DFT results

compound & system & functional & remark & ¹⁷O NMR quadrupolar coupling parameter C_Q [MHz] \\
\hline
amorphous InGaZnO4 (cooled at 3 K/ps) & O atom (bonded to 3 In and 1 Ga; 3.15 Å from the defect) at an O vacancy (charge +2; the missing O was bonded to 1 In, 1 Ga and 1 Zn; nearest metals Ga at 2.2 Å, In at 2.3 Å, Zn at 2.3 Å, Zn at 2.7 Å and Zn at 3.2 Å) & HSE06 on r2SCAN geometries & such values missed their lab check; a learned potential made the glass & -2.18 \\